Computed values

orthorhombic ordered Zr0.5Ti0.5O2(0 1 0) slab [P21212, No. 18], 10.3 Å film / PBEsol / ionization potential (IP): 6.6 eV
monoclinic Bi2Se2S [P2/m, No. 10] / PBE+D3(BJ) / theoretical density: 7.374 g cm⁻³ / average nearest-neighbour interatomic distance: 2.827 Å / a-axis lattice constant: 7.099 Å / b: 4.103 Å / c lattice constant: 9.677 Å / lattice angle β of the conventional cell: 103.8 deg
zincblende InN(1 1 0) slab, 5.3 Å film / HSE06 / electron affinity χ: 4.4 eV [expt.: InN (P63mc): electron affinity 5.8 eV (approximate)]
monoclinic ordered Sc0.6Al0.4N [C2/m, No. 12] / PBEsol / average volume per atom: 10 Å³/atom
tetragonal Co2Cu2AsSb [P4mm, No. 99], neutral missing As atom, 24-atom cell / PBE / density of electronic states g(E) within roughly 0.4 eV on either side of the Fermi level: 0.754 states/eV per atom / largest on-site spin moment: 0.000 μB
triclinic NiPtFe [P1, No. 1] / PBEsol / density of electronic states g(E) within roughly 0.4 eV on either side of the Fermi level: 1.010 states/eV per atom / spin polarization near the Fermi level: -49.79 % / largest on-site spin moment: 2.902 μB
orthorhombic SnSi5(0 1 0) slab [Imm2, No. 44], 5.9 Å film, hydrogen-capped / PBEsol / electron affinity χ: 3.3 eV
orthorhombic WNb2CN2(0 1 0) slab [Amm2, No. 38], 4.4 Å film / PBEsol / vacuum work function: 4.1 eV